{"formula": "one Ru ad-atom on Ru(0001) covered by 1.0 ML of pseudomorphic Co", "xc": "r²SCAN+rVV10", "remark": "not checked against measurements; a lower site may have been missed; the adatom is metastable, as it's lower once it enters or rearranges the surface; it's partly embedded in the top layer; the program warned about an electronic state; functionals disagree on its spin; the added element's arrangement is assumed", "hopping diffusion barrier in the easiest direction [eV]": 0.451}
{"formula": "single Cu adatom on Ta(110) with Zr in a quarter of its top layer", "xc": "RPBE", "remark": "not checked against measurements; the added element's arrangement is assumed", "hopping diffusion barrier in the easiest direction [eV]": 0.604}
{"formula": "Al adatom on Mo(110)", "xc": "RPBE", "remark": "the same calculation in r2SCAN+rVV10 missed its lab check on barriers", "hopping diffusion barrier in the easiest direction [eV]": 0.444}
{"formula": "one Rh adatom on Rh(111) with substitutional Mg at x = 0.25 in the first atomic layer", "xc": "RPBE", "remark": "not checked against measurements; the added element's arrangement is assumed", "hopping diffusion barrier in the easiest direction [eV]": 0.770}
{"formula": "a single Cu adatom on Cu(111) with Ru in a quarter of its top layer", "xc": "PBEsol", "remark": "not checked against measurements; the added element's arrangement is assumed", "hopping diffusion barrier in the easiest direction [eV]": 0.138}
{"formula": "N_1 on clean ZrN(100)", "xc": "rev-vdW-DF2", "remark": "the same calculation in r2SCAN+rVV10 missed its lab check on barriers; the program warned about an electronic state", "hopping diffusion barrier in the easiest direction [eV]": 0.460}
{"formula": "a single Na adatom on Co(0001)", "xc": "r²SCAN+rVV10", "remark": "this method missed its lab check on barriers", "hopping diffusion barrier in the easiest direction [eV]": 0.007}
{"formula": "single Rh atom adsorbed on Si(111) with a monolayer of F (one atop each top-layer Si atom)", "xc": "HSE06//r²SCAN+rVV10", "remark": "the same calculation in r2SCAN+rVV10 missed its lab check on barriers; it lies within the top layers, so is no ordinary adatom; may depend on the cell and k-mesh; an idealized termination", "hopping diffusion barrier in the easiest direction [eV]": 1.648}
{"formula": "a single Si adatom on Ir(111)", "xc": "RPBE", "remark": "the same calculation in r2SCAN+rVV10 missed its lab check on barriers", "hopping diffusion barrier in the easiest direction [eV]": 0.306}
{"formula": "a single Al adatom on bare TiN(111), ending in Ti", "xc": "r²SCAN+rVV10", "remark": "this method missed its lab check on barriers; the program warned about an electronic state; the slab's magnetism may be an artefact", "hopping diffusion barrier in the easiest direction [eV]": 0.137}
{"formula": "O adatom on Ni(111)", "xc": "r²SCAN+rVV10", "remark": "this method missed its lab check on barriers", "hopping diffusion barrier in the easiest direction [eV]": 0.615}
{"formula": "isolated Ti adatom on clean Ta-terminated θ-TaN(0001)", "xc": "r²SCAN+rVV10", "remark": "this method missed its lab check on barriers; the program warned about an electronic state; the slab's magnetism may be an artefact", "hopping diffusion barrier in the easiest direction [eV]": 0.201}
{"formula": "Pt adatom on W(110)", "xc": "r²SCAN+rVV10", "remark": "this method missed its lab check on barriers", "hopping diffusion barrier in the easiest direction [eV]": 0.647}
{"formula": "Mo adatom on V(110)", "xc": "PBEsol", "remark": "the same calculation in r2SCAN+rVV10 missed its lab check on barriers", "hopping diffusion barrier in the easiest direction [eV]": 0.238}
{"formula": "a single W adatom on Al(111)", "xc": "r²SCAN+rVV10", "remark": "this method missed its lab check on barriers; the search for paths was incomplete; functionals disagree on its spin", "hopping diffusion barrier in the easiest direction [eV]": 0.210}
{"formula": "single Au adatom on Au(111) with the in-plane lattice expanded by 1.5% in both directions", "xc": "PBEsol", "remark": "not checked against measurements", "hopping diffusion barrier in the easiest direction [eV]": 0.157}